PW91 predicts that a sheet of MoSeS [P-3m1] (4 layers) has an ionization potential of 5.28 eV.